Calculated properties

According to r²SCAN+rVV10, the reaction GeCl3* → GeCl2* + Cl* (decomposition of an adsorbed fragment; the group's Cl moves to a surface Ge atom that is two bonds from its site, and its Ge atom bonds to a surface Ge atom that is two bonds from its site) at the two atoms of one dimer (Ge-GeCl3 and Ge-Cl) on otherwise clean 1 ML Ge/Si(001)-(2×1) (surface cell area 2.36 nm²) (remark: not checked against measurements; a state with two lone dangling bonds may have a lower, spin-polarized form) has a reaction energy of -0.21 eV.
At the optB88-vdW//rev-vdW-DF2 level, the decomposition of H2O* to OH* + H* over silicon-terminated tetragonal WSi2(112) with preadsorbed oxygen (14.5 atoms/nm²) (1.24 nm² surface supercell) (remark: not checked against measurements; the surface itself rearranges; the layer rearranges into a higher form than its reference, and a lower one may exist; the layer rearranges into a lower form than its reference; the layer has a lower arrangement that the search missed; may include a further rebuilding of the surface) shows a reaction energy (each species adsorbed separately) of -1.02 eV.
At the r²SCAN+rVV10 level, the reaction Na-O + H2 → Na-H + H-O of one molecule with one Na-O bond in amorphous Na2Si2O5 (at one 2.34 Å bond picked for a low transition state and for a low product, with the attacked Na bonded to 4 O, and the leaving O to 1 Si and 3 Na at angles of 101°, 104° and 135° to the bond) (remark: this method missed its lab check on reaction energies; a learned potential made the glass; other bonds change too; the search is unsure in glasses with a metal; the attacked bond doesn't fully break) shows a reaction energy (from the free gas and the empty glass, negative if favourable) of 0.52 eV.
At the RPBE//rev-vdW-DF2 level, the reaction Cu(CH3C(O)CHC(CH2)O)* → Cu* + CH3C(O)CHC(CH2)O* on Al/Cu-terminated η2-CuAl(001) (axes b < c < a) (remark: this method puts whole depositions too far uphill) shows a reaction energy (each species adsorbed separately) of -0.31 eV.
According to RPBE//rev-vdW-DF2, CHCHCHCHCCHCH* → CHCHCCHCHCHC* + H* on the Ni/Si-terminated NiSi(010) surface (lattice parameters b < a < c) (remark: not checked against measurements; the surface itself rearranges) has a reaction energy (each species adsorbed separately) of -0.43 eV.
According to optB88-vdW//rev-vdW-DF2, the reaction Pt(CH2CHCH2)2* + O* → Pt(CH2CHCH2)(CH2CCH2)* + OH* on Pt(111) (remark: this method puts whole depositions too far uphill) has a reaction energy (each species adsorbed separately) of 0.07 eV.
At the HSE06-D3(BJ)//r²SCAN+rVV10 level, the etch step *InF2 + HF(g) → *InF2-F + H (on 1 As), where F is shared with Ga (HF splitting its H-F bond; once the site has reacted with 2 HF) on bare In0.5Ga0.5As(110) (1.46 nm² cell) (remark: not checked against measurements; the alloy is an ordered stand-in) shows a reaction energy (from the separated reactants to the product) of -0.55 eV.
According to r²SCAN+rVV10, the reaction F* + H* → HF(g) (recombinative desorption) at the two atoms of one dimer (Ge-F and Ge-H) on chlorine-passivated (2×1) reconstruction of the germanium (001) surface, outside the reaction site (surface cell area 2.56 nm²) (remark: not checked against measurements) has a reaction energy (to the separated products) of 1.65 eV, a reaction energy (to the adsorbed products, before desorption) of 1.02 eV and a desorption energy of the gaseous product of 0.63 eV.
According to RPBE//rev-vdW-DF2, the CH3OH* → CH3O* + H* reaction on toluene-precovered (1.1 toluene/nm²) Mo(110) (1.75 nm² surface supercell) (remark: not checked against measurements) has a reaction energy (each species adsorbed separately) of -1.30 eV.
At the r²SCAN+rVV10//rev-vdW-DF2 level, the reaction Cu(hfac)(vtms)* → Cu(vtms)* + hfac* on Al/Cu-terminated θ-CuAl2(101) (hfac: hexafluoroacetylacetonate, vtms: vinyltrimethylsilane, SiC5H12) (remark: this method puts whole depositions too far uphill; the surface itself rearranges) shows a reaction energy (each species adsorbed separately) of -1.11 eV.
According to HSE06-D3(BJ)//r²SCAN+rVV10, the etch step (*O)2(*SiCl)SiCl + Cl(g) → (*O)2SiCl2 + *SiCl• (Cl• breaking the Si-Si dimer bond; O inserted in two of its back bonds) on Si(100) 2×1 with both atoms of every dimer bearing one Cl (surface unit cell of 1.18 nm²) (remark: not checked against measurements; its electronic state is in doubt; without the halogen atom's spin-orbit coupling) has a reaction energy (from the separated reactants to the product) of -2.02 eV.
At the HSE06-D3(BJ)//r²SCAN+rVV10 level, the reaction ZrCp(NMe2)3 → Zr(C5H5)(NMe2)2* + NMe2* (dissociative adsorption) on pristine α-quartz SiO2(0001) reconstructed to close the surface with siloxane bridges (1.44 nm² surface cell) (remark: not checked against measurements; another bond may react more easily; may be largely strain) shows a reaction energy (from the separated reactants to the product) of 2.09 eV.
According to RPBE//rev-vdW-DF2, the reaction HCN* → CN* + H* on Ir(100) (remark: not checked against measurements) has a reaction energy (each species adsorbed separately) of 0.03 eV.
At the rev-vdW-DF2 level, the surface reaction HCOOH* → COOH* + H* over Ru(10-15) at a chd coverage of 1.2 per nm² (1.69 nm² cell, chd: 1,3-cyclohexadiene) (remark: not checked against measurements) shows a reaction energy (each species adsorbed separately) of -0.65 eV.
At the optB88-vdW//rev-vdW-DF2 level, NiI* dissociation to Ni* and I* on the Al-terminated Ni2Al3(10-11) surface (remark: this method puts whole depositions too far uphill) shows a reaction energy (each species adsorbed separately) of 0.24 eV.
According to RPBE//r²SCAN+rVV10, the ligand transfer F* + AlCl2(CH3) → Cl* + AlFCl(CH3), which hands Cl to a top In atom (originally bonded to 6 F) on InF3 (01-12) (surface unit cell of 1.17 nm²) (remark: not checked against measurements; the path is probably at a poor site) has a reaction energy (from the separated reactants to the separated products) of -0.44 eV, a reaction energy (from the separated reactants to the adsorbed products, before desorption) of -0.69 eV and a desorption energy of the gaseous product of 0.25 eV.